Computed values

Q: What does rVV10 give for NbMoSe4 in Pmma?
A: The V/N is 22.0 Å^3/atom.

Q: What does DFT-LDA give for MgYAu2 in P4/mmm, No. 123?
A: The V/N is 19.3 Å^3/atom.